First-principles data

- strontium platinum zinc germanide (Sr2Pt3ZnGe4) [#115]: DFT (r2SCAN) density of electronic states g(E) within roughly 0.4 eV on either side of the Fermi level 0.395 states/eV per atom
- intermetallic Nb8W (1 1 0) [#139], d_slab = 6.9 Å: GAM density of electronic states g(E) within roughly 0.2 eV on either side of the Fermi level 1.326 states/eV per atom
- PbSeO4 [P21/c], (001) surface, 7.0 Å film: DFT (PBEsol) VBM depth below vacuum 7.49 eV
- La5PAs4 (1 0 0) [#71], d_slab = 6.5 Å: hybrid DFT (HSE06) E_vac − E_F 3.42 eV
- Mg2GeO4 (0 1 0) [#55], d_slab = 9.0 Å: DFT (r2SCAN) surface energy γ 1.43 J/m²
- CdCoC2O6 [#148], neutral vacant cobalt site, supercell of 40 atoms: LC-ωPBE (remark: doubtful) theoretical widest DOS gap near the Fermi level E_F 6.107 eV
- barium palladium copper phosphide (Ba2PdCuP2) [#187]: DFT (PBEsol) E_form -0.89 eV per atom
- intermetallic Ru2Ni3Cu2 [#166], nickel-site gold (next to 12 Ni), 16.7% Au doping: DFT (r2SCAN) (remark: doubtful) net spin magnetic moment per cell 2.427 Bohr magnetons
- Zr2Sn3S5Se5 [#156], selenium-site bromine (site 5 of 5), on 1 of 15 sublattice sites: HSE06+D3(BJ) (remark: doubtful: it includes the strain energy of another functional's geometry) energy of substitution -0.23 eV
- calcium nickel silver germanide (CaNiAgGe) [#129], (1 0 0) surface, d_slab = 9.8 Å: DFT (r2SCAN) E_vac − E_F 3.36 eV
- Hf2TiN [Immm]: hybrid DFT (HSE06) density of electronic states g(E) within roughly 0.2 eV on either side of the Fermi level 0.342 states/eV per atom, avg. Fermi velocity v_F 4.954 10⁵ m/s
- MnAl2O4 spinel: SCAN (remark: not the ground state) net magnetic moment μ 0.71 μ_B/atom
- Cs2K2ZnSb2 [R-3m], Te substituting for Sb, 1 in 8: DFT (LDA) theoretical widest DOS gap near the Fermi level E_F 0.584 eV, theoretical HOMO-LUMO energy gap ΔE_HL 0.000 eV
- Pd5Au2Sb [I4/mmm], (100) surface, 6.1 Å film: DFT (PBEsol) E_vac − E_F 5.00 eV
- alpha-Sr2VO4 (1 0 0) [#139], d_slab = 9.4 Å: vdW-DF (remark: doubtful: it includes the strain energy of another functional's geometry) surface energy γ 1.19 J/m²
- MoVSe4 [Pm], sheet, 1 layer: r2SCAN+D3(BJ) cleavage energy E_cl 0.49 J/m²